DFT results

At the r²SCAN+rVV10 level, GeBPO₅ (P2₁/c) shows a density of 3.51 g cm⁻³, an energy relative to competing phases of 71 meV per atom and a cohesive energy of 5.69 eV per atom.
According to r2SCAN meta-GGA, Ba₂Mg₃Sn₂ (Cmcm) has an atomic volume of 32.8 A^3/atom.
According to r²SCAN+U, Na3Cu3O4 (C2/m) has an atomic volume of 12.1 A^3/atom.
At the r²SCAN+rVV10 level, NiHfSe₄ (P2) shows a computed band gap of 0.16 eV.
According to r2SCAN meta-GGA, Hf₅B₂ (P-6m2) has a ΔHf of -0.41 eV per atom.
According to r²SCAN+U, NiRuSbO₆ (Cmmm) has a ΔHf of -1.39 eV per atom.
At the r²SCAN+rVV10 level, ZrO(C2O4) (P4/nmm) shows a computed lowest direct bandgap of 2.53 eV.
According to the learned potential PET-OMATPES, at its own relaxed structure and not DFT's, GdO (Pnma) has a MLIP-relaxed volume of 20.95 A^3/atom, an E_f (MLIP energies, MLIP-relaxed geometries) of -2.991 eV per atom and an energy relative to competing phases from a machine-learning potential at its own optimized geometries of 122 meV per atom.
At the r²SCAN+rVV10 level, ZrMo₂O₇ (P2₁/c) shows a ΔHf of -2.56 eV per atom.
At the r2SCAN meta-GGA level, Sr₂AsI (R-3m) shows a density of 4.33 g cm⁻³, an energy relative to competing phases of -60 meV per atom and a cohesive energy of 3.63 eV per atom.
At the r²SCAN+rVV10 level, FeGeS2 (C222) shows a max. atomic moment of 3.13 μB, a μ_0M_s of 0.00 T and an energy of the lowest non-ferromagnetic order relative to the ferromagnetic state of -200 meV per magnetic atom.
According to r2SCAN meta-GGA, Ge5Si3O16 (C2) has an atomic volume of 14.4 A^3/atom.
According to r²SCAN+rVV10, SiS3 (C2) has a computed lowest direct bandgap of 2.70 eV.
According to r2SCAN meta-GGA, the (10-14) surface of AuIrO2 (R-3m) has a work function of 6.11 eV.
According to r²SCAN+rVV10, YBiCoS5 (Pmn21) has a density of 5.52 g cm⁻³, an energy relative to competing phases of 149 meV per atom and a cohesive energy of 4.35 eV per atom.
At the r2SCAN meta-GGA level, Nb4MnFeGe (P2/m) shows an incompressibility of 171 GPa.
At the HSE06 hybrid DFT level, carbon dioxide (C2) shows a computed lowest direct bandgap of 7.45 eV.
According to r²SCAN+rVV10, Hg₂ZnS₃ (P1) has a density of 6.95 g cm⁻³, an energy relative to competing phases of 23 meV per atom and a cohesive energy of 2.53 eV per atom.
At the r2SCAN meta-GGA level, Sr2MgAlN3 (P-1) shows an atomic volume of 15.3 A^3/atom.
At the r2SCAN meta-GGA level, Cr₃Se₄ (R-3) shows a ΔHf of -0.72 eV per atom.
At the DFT (PBEsol) level, Y₂Fe₃Ru (R-3m) shows an incompressibility of 133 GPa.
At the r²SCAN+rVV10 level, Zn3Fe2Al4Te12 (Cm) (remark: the magnetic order is undecided) shows a max. atomic moment of 3.29 μB, a μ_0M_s of 0.00 T, a magnitude of the spin polarization at the Fermi level of 0.00 % and an energy of the lowest non-ferromagnetic order relative to the ferromagnetic state of -4 meV per magnetic atom.
At the r²SCAN+DMFT on the frontier bands at 600 K level, perovskite CaMoO₃ (bands: r2scan, kelvin: 600) shows an instantaneous on-site magnetic moment along a single axis from dynamical mean-field theory applied to the frontier bands of 1.6 μB.
At the r²SCAN+rVV10 level, CaC₂As₂ (P-1) shows a ΔHf of -0.48 eV per atom.